DFT results

Compound	System	Theory	Remark	Result
layered hexagonal Al0.75Sc0.25N (layers constrained to be planar) doped with 12.5% Mg on the cation sublattice and charge-compensated by 4.17% vacancies on the N sublattice	no applied stress, one SQS realization with cell contents Al30Sc12Mg6N46	LDA	the same calculation in HSE06 missed its lab check	calculated band-gap energy (counting any defect levels) 0.7 eV
α-PbO2-type TiO2 supercell of 16 formula units with 1 Ti replaced by La and another 1 by Ta	energetically preferred among sampled configurations, mechanically free, P1 structure	HSE06 on r2SCAN+rVV10 geometries	not checked against measurements; the α-PbO2-type cell is partly reconstructed; the α-PbO2-type cell's phonons weren't tested	calculated band-gap energy 4.2 eV
polar orthorhombic (Pca21) Hf0.5Zr0.5O2 with La on 12.5% of the cation sites and compensating vacancies on 3.12% of the O sites	(111) film at +2% biaxial strain, one quasi-random Hf14Zr14La4O62 cell	HSE06 on r2SCAN+rVV10 geometries	not checked against measurements; the polar phase is strongly distorted	calculated band-gap energy (counting any defect levels) 5.4 eV
wurtzite GaN with 33.3% Sc on the cation sublattice	(0001) film, -1% epitaxial strain, one Ga32Sc16N48 SQS supercell	HSE06 on r2SCAN+rVV10 geometries	this method missed its lab check	calculated band-gap energy (counting any defect levels) 3.9 eV
monoclinic (P21/c) ZrO2 with uncompensated vacancies on 4.69% of the O sites	stress-free, Zr32O61 cell	HSE06 on r2SCAN+rVV10 geometries	not checked against measurements	calculated band-gap energy (counting any defect levels) 1.4 eV
polar Pca2₁ phase of ZrO2 with 6.25 cat.% Y and 6.25 cat.% Nb	(001) film, -2% biaxial strain, Zr28Y2Nb2O64 SQS cell, homogeneous polarization switching with polar and spacer layers interchanged	HSE06 on r2SCAN+rVV10 geometries	-	calculated band-gap energy (at the transition state) 4.7 eV
antiparallel bilayer of GaSe in AbbA BaaB stacking	stacking written from the bottom layer up, anion sites capitalized	HSE06 on r2SCAN+rVV10 geometries	not checked against measurements	calculated band-gap energy 2.5 eV
α-PbO2-type TiO2 supercell of 8 formula units with 2 Ti replaced by In and another 2 by Ta	stress-free P-1 cell, most stable atomic arrangement found	HSE06 on r2SCAN+rVV10 geometries	not checked against measurements; the α-PbO2-type cell's phonons weren't tested	calculated band-gap energy 4.6 eV
a 5-layer stack of MoSe2 in AbA BcB CaC AbA BcB stacking	sites lettered from the bottom, anions in capitals	rev-vdW-DF2 with spin-orbit coupling	not checked against measurements	calculated band-gap energy 0.8 eV
ZrO2 in the tetragonal P42/nmc phase with 3.12% gallium and 3.12% tantalum substitution on the cation sublattice	no applied stress, one SQS realization with cell contents Zr30GaTaO64	HSE06 on r2SCAN+rVV10 geometries	not checked against measurements	calculated band-gap energy (counting any defect levels) 5.5 eV
non-polar orthorhombic (Pbcn) HfO2 with V on 3.12% of the cation sites and N on 1.56% of the anion sites	stress-free, one quasi-random Hf31VO63N cell	HSE06 on r2SCAN+rVV10 geometries	not checked against measurements	calculated band-gap energy (counting any defect levels) 4.0 eV
wurtzite Al0.75Sc0.25N with Zr on 6.25% of the cation sites and compensating vacancies on 2.08% of the cation sites	stress-free, one quasi-random Al32Sc12Zr3N48 cell, lowest unconstrained path found for polarization reversal in 48 formula units	HSE06 on r2SCAN+rVV10 geometries	-	calculated band-gap energy (at the transition state) 3.5 eV
a bilayer of WSSe (Se-W-S from the bottom) on MoSSe (S-Mo-Se from the bottom) in AbA CbC stacking	sites lettered from the bottom, anions in capitals, strained to a common lattice	HSE06 on r2SCAN+rVV10 geometries	not checked against measurements	calculated band-gap energy 1.8 eV
Ca/Si co-substituted Al0.67Sc0.33N in the layered hexagonal phase, kept flat, with cation-site fractions of 4.17% and 4.17%, respectively	no applied stress, one SQS realization with cell contents Al28Sc16Si2Ca2N48	HSE06 on r2SCAN+rVV10 geometries	this method missed its lab check	calculated band-gap energy (counting any defect levels) 2.7 eV
SrTiO3 (perovskite)	epitaxial (001) film, -3% in-plane biaxial strain, I4cm symmetry	DD-PBE0 on r2SCAN+rVV10 geometries	not checked against measurements	calculated band-gap energy 3.8 eV
polar Pca2₁ phase of Hf0.5Zr0.5O2 with 6.25 cat.% Gd and compensating vacancies on 1.56% of O sites	(111) layer under equibiaxial strain of -3%, one Hf15Zr15Gd2O63 special quasi-random cell, domain-wall-free polarization reversal through the tetragonal phase	HSE06 on r2SCAN+rVV10 geometries	4f levels left out	calculated band-gap energy (at the transition state) 5.1 eV
P21/c ZrO2 with 12.5% of the cations replaced by Gd, charge-balanced by O vacancies at 3.12% site concentration	no applied stress, one SQS realization with cell contents Zr28Gd4O62	r2SCAN+rVV10	not checked against measurements; 4f levels left out	calculated band-gap energy (counting any defect levels) 4.0 eV
SeMoS/SMoSe bilayer of Janus MoSSe in the AbA BcB configuration	stacking written from the bottom layer up, anion sites capitalized	LDA	not checked against measurements	calculated band-gap energy 0.8 eV
scandium and niobium co-doped ZrO2, monoclinic P21/c polymorph, 12.5% and 12.5% of cation sites respectively	no applied stress, one SQS realization with cell contents Zr24Sc4Nb4O64	LDA	not checked against measurements	calculated band-gap energy (counting any defect levels) 2.9 eV
wurtzite Al0.67Sc0.33N with Hf on 6.25% of the cation sites and compensating vacancies on 2.08% of the cation sites	stress-free, one quasi-random Al28Sc16Hf3N48 cell, uniform polarization reversal through the layered hexagonal structure	HSE06 on r2SCAN+rVV10 geometries	-	calculated band-gap energy (at the transition state) 2.9 eV
AbC/AcB structure of antiparallel (AP) bilayer HfS2	anion sites in capitals, lowest plane first, at a biaxial strain of +4%	optB86b-vdW	not checked against measurements	calculated band-gap energy 1.5 eV
rock salt AlN with compensating vacancies on 4.17% of the cation sites and compensating vacancies on 4.17% of the N sites	stress-free, Al46N46 cell	r²SCAN	the same calculation in HSE06 missed its lab check	calculated band-gap energy (counting any defect levels) 1.8 eV
polar Pca2₁ phase of Hf0.5Zr0.5O2 with 3.12 cat.% Ca and compensating vacancies on 1.56% of O sites	(001) film, -2% biaxial strain, Zr16Hf15CaO63 SQS cell, homogeneous polarization switching with polar and spacer layers interchanged	HSE06 on r2SCAN+rVV10 geometries	-	calculated band-gap energy (at the transition state) 5.4 eV
rocksalt-structured GaN with substitutional Y at a cation fraction of 4.17%	no applied stress, one SQS realization with cell contents Ga46Y2N48	HSE06 on r2SCAN+rVV10 geometries	this method missed its lab check	calculated band-gap energy (counting any defect levels) 1.8 eV